| formula | symmetry | case | theory | result |
|---|---|---|---|---|
| Mo3ReS8 | Pm, #6 | +0.8% equibiaxial strain in (001) | PBE+D3(BJ) | DOS within ~0.4 eV of E_F 0.252 states/eV per atom; E_strained − E_unstrained 1.460 meV atom⁻¹; average in-plane stress (tensile positive) 1.726 GPa |
| TiSnTe4 | P-3m1, #164 | - | PBE+D3(BJ) | DOS within ~0.4 eV of E_F 0.582 states/eV per atom |